Relaxed structures from a DFT study of these cases:
- atomic P on the stepped Ru(10-15) surface; 1.0 P atoms/nm²
- subsurface interstitial P under the stepped Ru(10-15) surface; 1.0 P atoms/nm²
- inward diffusion of P at the stepped Ru(10-15) surface; 1.0 P atoms/nm²
- outward diffusion of P at the stepped Ru(10-15) surface; 1.0 P atoms/nm²
- the transition state for diffusion of P into the stepped Ru(10-15) surface; 1.0 P atoms/nm²

They can include metastable forms, forms that only their symmetry keeps from distorting, and reference structures, such as a clean host or a free molecule. Many lattices were held, and may come from another functional. Learned potentials proposed many of the starting structures, and made any amorphous part.

A slab (1 P and 78 Ru atoms), relaxed in rev-vdW-DF2 with the first 21 atoms held:
79
Lattice="12.5576 0 0 -0.8766 8.0795 0 0 0 23.3" pbc="T T F"
Ru 1.042 0.113 5.5
Ru 0.75 2.806 5.5
Ru 0.458 5.499 5.5
Ru 6.737 2.093 5.634
Ru 6.444 4.787 5.634
Ru 6.152 7.48 5.634
Ru 11.262 1.222 6.303
Ru 10.97 3.915 6.303
Ru 10.678 6.608 6.303
Ru 4.691 0.509 6.437
Ru 4.399 3.202 6.437
Ru 4.107 5.895 6.437
Ru 8.925 2.331 7.106
Ru 8.632 5.024 7.106
Ru 8.34 7.717 7.106
Ru 2.354 1.618 7.24
Ru 2.061 4.311 7.24
Ru 1.769 7.004 7.24
Ru 6.879 0.746 7.909
Ru 6.587 3.439 7.909
Ru 6.295 6.133 7.909
Ru 0.292 0.029 7.94
Ru -0.004 2.725 7.944
Ru -0.294 5.416 7.967
Ru 4.538 1.854 8.653
Ru 4.246 4.548 8.658
Ru 3.954 7.239 8.662
Ru 10.528 1.142 8.794
Ru 10.241 3.839 8.797
Ru 9.948 6.534 8.797
Ru 2.493 0.271 9.491
Ru 2.197 2.963 9.468
Ru 1.894 5.649 9.474
Ru 8.183 2.25 9.619
Ru 7.898 4.945 9.618
Ru 7.605 7.64 9.616
Ru 0.144 1.373 10.255
Ru -0.141 4.081 10.276
Ru -0.437 6.758 10.271
Ru 6.141 0.657 10.433
Ru 5.844 3.367 10.434
Ru 5.563 6.052 10.433
Ru 10.366 2.479 11.086
Ru 10.076 5.191 11.079
Ru 9.784 7.882 11.083
Ru 3.802 1.787 11.214
Ru 3.506 4.457 11.226
Ru 3.207 7.147 11.224
Ru 8.338 0.902 11.919
Ru 8.057 3.601 11.903
P 1.19 5.556 11.931
Ru 7.768 6.294 11.905
Ru 1.763 0.227 12.022
Ru 1.484 2.822 11.987
Ru 6.011 2.023 12.704
Ru 5.741 4.713 12.703
Ru 5.422 7.4 12.704
Ru 11.985 1.3 12.827
Ru 11.627 3.984 12.812
Ru 11.369 6.707 12.824
Ru 4.01 0.439 13.434
Ru 3.646 3.132 13.532
Ru 9.649 2.416 13.628
Ru 3.359 5.796 13.559
Ru 9.076 7.792 13.644
Ru 9.333 5.1 13.662
Ru 1.283 4.338 14.072
Ru 1.583 1.651 14.306
Ru 1.023 6.894 14.253
Ru 7.551 0.824 14.382
Ru 7.31 3.522 14.365
Ru 7.002 6.215 14.369
Ru 11.952 2.691 14.97
Ru 11.601 5.351 14.952
Ru 11.33 8.056 14.998
Ru 5.255 1.911 15.139
Ru 5.051 4.625 15.114
Ru 4.685 7.326 15.135
Ru 3.13 0.411 15.75

A slab (1 P and 78 Ru atoms), relaxed in rev-vdW-DF2 with the first 21 atoms held:
79
Lattice="12.5576 0 0 -0.8766 8.0795 0 0 0 23.3" pbc="T T F"
Ru 1.042 0.113 5.5
Ru 0.75 2.806 5.5
Ru 0.458 5.499 5.5
Ru 6.737 2.093 5.634
Ru 6.444 4.787 5.634
Ru 6.152 7.48 5.634
Ru 11.262 1.222 6.303
Ru 10.97 3.915 6.303
Ru 10.678 6.608 6.303
Ru 4.691 0.509 6.437
Ru 4.399 3.202 6.437
Ru 4.107 5.895 6.437
Ru 8.925 2.331 7.106
Ru 8.632 5.024 7.106
Ru 8.34 7.717 7.106
Ru 2.354 1.618 7.24
Ru 2.061 4.311 7.24
Ru 1.769 7.004 7.24
Ru 6.879 0.746 7.909
Ru 6.587 3.439 7.909
Ru 6.295 6.133 7.909
Ru 0.295 0.025 7.938
Ru 0.001 2.727 7.943
Ru -0.294 5.417 7.955
Ru 4.534 1.856 8.651
Ru 4.238 4.553 8.656
Ru 3.953 7.239 8.661
Ru 10.525 1.133 8.798
Ru 10.246 3.834 8.794
Ru 9.956 6.531 8.797
Ru 2.501 0.264 9.504
Ru 2.189 2.978 9.476
Ru 1.867 5.652 9.498
Ru 8.187 2.25 9.617
Ru 7.898 4.947 9.613
Ru 7.608 7.637 9.619
Ru 0.147 1.369 10.238
Ru -0.126 4.093 10.235
Ru -0.409 6.75 10.253
Ru 6.13 0.655 10.438
Ru 5.825 3.374 10.422
Ru 5.552 6.052 10.415
Ru 10.367 2.456 11.061
Ru 10.09 5.178 11.058
Ru 9.796 7.868 11.075
Ru 3.794 1.798 11.202
Ru 3.494 4.48 11.223
Ru 3.214 7.143 11.231
Ru 8.324 0.899 11.9
Ru 8.047 3.603 11.898
Ru 7.772 6.29 11.897
Ru 1.763 0.221 12.02
Ru 1.466 2.866 12.003
Ru 6.003 2.037 12.695
Ru 11.676 3.986 12.717
Ru 5.736 4.72 12.692
Ru 5.433 7.386 12.687
Ru 12 1.269 12.803
Ru 11.425 6.656 12.796
Ru 3.99 0.464 13.419
Ru 3.65 3.139 13.527
Ru 9.673 2.489 13.615
Ru 9.373 5.095 13.61
Ru 3.206 5.767 13.56
Ru 9.125 7.707 13.645
P 1.375 4.132 14.036
Ru 1.589 1.519 14.293
Ru 1.124 6.973 14.286
Ru 7.561 0.823 14.439
Ru 7.289 3.535 14.372
Ru 7.012 6.204 14.361
Ru -0.561 5.231 14.875
Ru 11.831 2.609 14.992
Ru 11.273 7.99 14.998
Ru 5.275 1.946 15.13
Ru 5.043 4.66 15.091
Ru 4.642 7.295 15.111
Ru 9.912 1.094 15.629
Ru 3.356 0.33 15.832

A slab (1 P and 78 Ru atoms), relaxed in rev-vdW-DF2 with the first 21 atoms held:
79
Lattice="12.5576 0 0 -0.8766 8.0795 0 0 0 23.3" pbc="T T F"
Ru 1.042 0.113 5.5
Ru 0.75 2.806 5.5
Ru 0.458 5.499 5.5
Ru 6.737 2.093 5.634
Ru 6.444 4.787 5.634
Ru 6.152 7.48 5.634
Ru 11.262 1.222 6.303
Ru 10.97 3.915 6.303
Ru 10.678 6.608 6.303
Ru 4.691 0.509 6.437
Ru 4.399 3.202 6.437
Ru 4.107 5.895 6.437
Ru 8.925 2.331 7.106
Ru 8.632 5.024 7.106
Ru 8.34 7.717 7.106
Ru 2.354 1.618 7.24
Ru 2.061 4.311 7.24
Ru 1.769 7.004 7.24
Ru 6.879 0.746 7.909
Ru 6.587 3.439 7.909
Ru 6.295 6.133 7.909
Ru 0.291 0.029 7.945
Ru -0.002 2.724 7.951
Ru -0.295 5.417 7.952
Ru 4.537 1.852 8.663
Ru 4.238 4.547 8.66
Ru 3.952 7.243 8.663
Ru 10.521 1.136 8.792
Ru 10.24 3.836 8.791
Ru 9.946 6.53 8.799
Ru 2.5 0.271 9.505
Ru 2.199 2.964 9.484
Ru 1.912 5.656 9.479
Ru 8.187 2.25 9.615
Ru 7.893 4.945 9.612
Ru 7.61 7.637 9.62
Ru 0.146 1.374 10.243
Ru -0.438 6.77 10.249
Ru -0.137 4.07 10.253
Ru 6.144 0.667 10.441
Ru 5.841 3.362 10.421
Ru 5.549 6.051 10.422
Ru 10.363 2.466 11.067
Ru 10.065 5.179 11.061
Ru 9.799 7.868 11.086
Ru 3.795 1.781 11.235
Ru 3.506 4.469 11.235
Ru 3.217 7.156 11.241
Ru 8.334 0.902 11.892
Ru 8.044 3.6 11.905
Ru 7.754 6.284 11.9
Ru 1.76 0.205 12.038
Ru 1.453 2.884 12.014
Ru 1.176 5.588 11.99
Ru 6 2.03 12.7
Ru 11.655 3.988 12.74
Ru 5.712 4.708 12.709
Ru 5.423 7.391 12.704
Ru 11.994 1.286 12.817
Ru 11.406 6.647 12.834
Ru 3.941 0.441 13.543
Ru 9.644 2.468 13.637
Ru 3.647 3.127 13.563
Ru 9.377 5.098 13.608
Ru 3.348 5.805 13.565
Ru 9.073 7.732 13.651
P 1.422 4.265 14.068
Ru 1.029 7.018 14.246
Ru 1.566 1.482 14.255
Ru 7.574 0.824 14.415
Ru 7.266 3.521 14.373
Ru 6.984 6.203 14.371
Ru 11.797 2.616 15.008
Ru 11.929 5.177 14.952
Ru 11.246 8.003 14.993
Ru 5.354 1.938 15.137
Ru 5.075 4.638 15.142
Ru 4.764 7.33 15.133
Ru 9.915 1.089 15.669
